Simulation summary

r2SCAN predicts that La$_{2}$Ir$_{3}$PtGe$_{4}$ (space group P$\bar{4}$m2, #115) has a ΔE$_{f}$ of -0.88 eV per atom.

r²SCAN shifted to the HSE06 gap predicts that Bi2MgO4 (space group C2/m) has a refractive index at 589 nm nearly normal to the bc plane of 2.20, a refractive index (589 nm, 6° from c) of 2.33 and a b-axis refractive index at 589 nm of 2.34.

r2SCAN gives HfTa$_{2}$B$_{4}$ (space group Immm, #71) an unscreened plasma energy of the conduction electrons of 4.22 eV, a minimum unscreened plasma energy over polarizations of 4.00 eV, a first (lowest) plasmon energy of 22.93 eV, a solar absorptance of an opaque sample of 43 %, a visible light transmission (VLT) through a 10 nm film of 23 % and a bandwidth of hyperbolic dispersion of 0.00 eV.

r²SCAN+U predicts that Li2CoSi2O6 (space group Fdd2) has a cobalt 3d occupation number per atom of 7.2, an occupied Co 3d band center relative to the valence band maximum of -2.36 eV, a silicon 3p occupation number per atom of 0.9, an occupied Si 3p band center relative to the valence band maximum of -5.30 eV, an oxygen 2p occupation number per atom of 5.2 and an occupied O 2p band center relative to the valence band maximum of -3.61 eV.

r2SCAN gives YSc$_{2}$AgC (space group P4/mmm, #123) an interband imaginary permittivity ε″ at 3 eV of 11 and an interband imaginary permittivity ε″ at 5 eV of 8.3.

HSE06 gives GdCoTeO$_{6}$ (space group P$\bar{3}$1c, #163) a calculated bandgap of 4.59 eV.

r²SCAN+rVV10 predicts that C$_{12}$H$_{9}$ClN$_{4}$O$_{6}$ (space group P2$_{1}$, #4) has a m$_{h}$* (∥ a) of 8.9 mₑ and a hole effective mass along b of 19 mₑ.

r²SCAN+U gives titanium(III) oxyfluoride (TiOF) (space group P4$_{1}$2$_{1}$2, #92) a net magnetization of 0.33 Bohr magnetons per atom.

In experiments on Ag3PO4 (P-43n), the density is 6.37 g/cm³. r2SCAN gives trisilver phosphate (Ag$_{3}$PO$_{4}$) (space group Pmn2$_{1}$, #31) a modulus of elasticity in shear of 8.7 GPa, a Young's modulus of elasticity of 24.9 GPa, a Poisson's ratio ν of 0.44, a density ρ of 6.29 g cm⁻³, an incompressibility K of 63.5 GPa and a universal anisotropy index A^U of 14.

r²SCAN+rVV10 predicts that AgCdTeBr (space group R3m, #160) has a hull distance of 112 meV/atom, a crystal binding energy relative to isolated atoms of 2.56 eV per atom, a density ρ of 5.47 g cm⁻³ and a SOC-corrected formation energy of -0.434 eV per atom.

r²SCAN+SOC predicts that C$_{6}$H$_{2}$Br$_{2}$ClF (space group P2$_{1}$/c, #14) has an E$_{g}$ (r2SCAN+SOC) of 3.85 eV.

r2SCAN predicts that Nb$_{5}$Ge (space group Cmmm, #65) has a B$_{0}$ of 177 GPa.

r²SCAN+rVV10 gives C$_{32}$H$_{30}$Cu$_{2}$N$_{6}$O$_{6}$ (space group P$\bar{1}$, #2) an elastic tensor component C$_{45}$ of 2.0 GPa, an elastic tensor component C$_{46}$ of 4.1 GPa and an elastic tensor component C$_{56}$ of 1.6 GPa.

r²SCAN+rVV10 predicts that C21H15ClO (space group Cc) has an average atomic basin volume of carbon from Bader analysis of 10.7 Å3, an average atomic basin volume of hydrogen from Bader analysis of 6.2 Å3, an average atomic basin volume of oxygen from Bader analysis of 19.1 Å3 and an average atomic basin volume of chlorine from Bader analysis of 33.6 Å3.

r²SCAN+rVV10 gives potassium thiobenzoate (C$_{7}$H$_{5}$KOS) (space group C2/c, #15) a m$_{e}$* of 2.30 mₑ.

r2SCAN gives La$_{4}$RuCd (space group F$\bar{4}$3m, #216) a shortest La–Ru bond length of 2.83 Å, a shortest Cd–Cd bond length of 3.12 Å and a shortest La–Cd bond length of 3.47 Å.